Simulation summary

strontium cadmium phosphide SrCd₅P₄ (P-3m1); MACE-MPA-0 (machine-learned potential) (remark: without LO-TO splitting); ω_max(Γ): 243 cm^-1
MgHg3Se4 (C2/m); PET-MAD-S 1.6 (machine-learned potential) (remark: without LO-TO splitting); ω_max(Γ): 234 cm^-1
Pb3Cu2O5 (Immm); SevenNet-l3i5 (machine-learned potential) (remark: without LO-TO splitting); ω_max(Γ): 453 cm^-1
MgPd4Pt4 (I4/mmm); PET-OMat-S (machine-learned potential) (remark: without LO-TO splitting); ω_max(Γ): 277 cm^-1
copper chromium vanadium sulfide Cu₂Cr₃VS₈ (R-3m); SevenNet-0 (machine-learned potential) (remark: without LO-TO splitting); ω_max(Γ): 385 cm^-1
rubidium silver zirconium selenide Rb₂Ag₂ZrSe₄ (C222); PET-MAD-S 1.6 (machine-learned potential) (remark: without LO-TO splitting); ω_max(Γ): 273 cm^-1
Ge2Bi2Se5 (Cm); MACE-MPA-0 (machine-learned potential) (remark: without LO-TO splitting); ω_max(Γ): 180 cm^-1
calcium yttrium telluride Ca₂YTe₃ (P-3m1); LDA (remark: without LO-TO splitting); ω_max(Γ): 222 cm^-1